trigonal Ti9C2O4 in P-3c1 / r²SCAN / electronic DOS at the Fermi energy 0.45 per eV per atom
tetragonal HfCuGeAs in P4/nmm / r²SCAN / electronic DOS at the Fermi energy 0.13 per eV per atom
hexagonal Sc3CuAl3Sn2 in P-62m / r²SCAN / electronic DOS at the Fermi energy 0.46 per eV per atom
rhombohedral Ba2Mg17 in R-3m / r²SCAN / electronic DOS at the Fermi energy 0.51 per eV per atom
cubic YTiZn4 in F-43m / r²SCAN / electronic DOS at the Fermi energy 0.51 per eV per atom
cubic IrPtCuGa in F-43m / r²SCAN / electronic DOS at the Fermi energy 0.33 per eV per atom
orthorhombic Mn3Pd4Pt in Cmmm / r²SCAN / electronic DOS at the Fermi energy 0.39 per eV per atom
hexagonal Cr4CP2 in P-62m / r²SCAN / electronic DOS at the Fermi energy 0.35 per eV per atom
MgPt3O8 in R-3m / r2SCAN+rVV10 / electronic DOS at the Fermi energy 0.11 per eV per atom
monoclinic Y4GeSb2Te in P2/m / r2SCAN+rVV10 / electronic DOS at the Fermi energy 0.15 per eV per atom
HfCrP in Pnma / r²SCAN / electronic DOS at the Fermi energy 0.25 per eV per atom
trigonal Cr5S6 / r²SCAN / electronic DOS at the Fermi energy 0.49 per eV per atom
rhombohedral MgHf3Rh4 in R-3m / r²SCAN / electronic DOS at the Fermi energy 0.75 per eV per atom
rhombohedral Mn2RuN in R3m / r²SCAN / electronic DOS at the Fermi energy 0.57 per eV per atom
orthorhombic YCd3 in Cmcm / r²SCAN / electronic DOS at the Fermi energy 0.46 per eV per atom
La12Rh2Ir5 in C2/m / r²SCAN / electronic DOS at the Fermi energy 0.78 per eV per atom
monoclinic V3CrC in C2/m / r²SCAN / electronic DOS at the Fermi energy 0.35 per eV per atom
Ba8IrPt2Ag in P2/m / r²SCAN / electronic DOS at the Fermi energy 0.34 per eV per atom
rhombohedral Zr3Ni8Ga in R3m / r²SCAN / electronic DOS at the Fermi energy 0.66 per eV per atom
Sc3Mg6Ag in P21/m / r²SCAN / electronic DOS at the Fermi energy 0.55 per eV per atom
orthorhombic Au2CuSi in Imm2 / r²SCAN / electronic DOS at the Fermi energy 0.26 per eV per atom
trigonal Sr3Pd2Zn2P4 in P-3m1 / r²SCAN / electronic DOS at the Fermi energy 0.22 per eV per atom
trigonal WMo2Te2Se2S2 in P3m1 / r2SCAN+rVV10 / electronic DOS at the Fermi energy 0.035 per eV per atom
tetragonal Pt7InP2 in I4/mmm / r²SCAN / electronic DOS at the Fermi energy 0.24 per eV per atom